[DFT (r2SCAN)] Ga3AlP2Sb2 (P3m1), +2% uniaxial strain along [11-20]: mean transverse strain = -0.434 %
[DFT (r2SCAN)] SnHgAg₂S₄ (I-42m), -0.5% uniaxial strain along [001]: mean transverse strain = 0.212 %